Computed values

With r2SCAN+rVV10, we obtain for half-Heusler HfCoBi (space group F4̄3m) a calculated E_g of 1.1 eV.